DFT results

crystal; case; method; remark; mean energy of the minority-spin Nb d level in the conduction band (above the valence band edge) [eV]; bottom of the minority-spin Nb d level in the conduction band (above the valence band edge) [eV]; top of the minority-spin Nb d level in the conduction band (above the valence band edge) [eV]; occupancy f of the Nb-d level in the CB (minority spin) [%]; share on Nb of the minority-spin Nb d level in the conduction band [%]
Nb-doped SnO2 (P42/mnm, 3.12% of Sn sites substituted, 8.6×10²⁰ cm⁻³); periodically repeated neutral dopants, lattice constants fixed at the undoped r2SCAN values, no SOC; LAK on r2SCAN geometries; "not checked against measurements; dopant states pin the Fermi level, so the carrier count is an estimate"; 4.76; 4.50; 5.10; 0.0; 60